DFT results

Ra2ReTcO6 [#225]
functional: r²SCAN
density: 10.14 g/cm³
energy above competing phases: 49 meV/atom
cohesive energy: 5.63 eV/atom

CsRbKP [#186]
functional: r²SCAN
density: 2.98 g/cm³
energy above competing phases: 6 meV/atom
cohesive energy: 1.73 eV/atom

Cs4Pt3Cr3S8 [Cmm2]
functional: GGA-PBE
density: 5.03 g/cm³
energy above competing phases: 24 meV/atom
cohesive energy: 3.93 eV/atom

FeO (iron(II) oxide) [#12]
functional: r2SCANh
density: 5.21 g/cm³
observed: FeO (Fm-3m): density 5.8 g/cm³ (293 K)

Ba3CrTe4Br [#140]
functional: GGA-PBE
density: 5.34 g/cm³
energy above competing phases: 117 meV/atom
cohesive energy: 3.64 eV/atom

CrTh2ReN6 [#225]
functional: r²SCAN
density: 11.17 g/cm³
cohesive energy: 6.23 eV/atom
states at Fermi level: 0.12 per eV per atom

CsNaF2 [#129]
functional: r²SCAN
density: 4.11 g/cm³
energy above competing phases: 21 meV/atom
cohesive energy: 3.76 eV/atom

Ti2NiOs [Fm-3m]
functional: r²SCAN
density: 10.16 g/cm³
states at Fermi level: 0.98 per eV per atom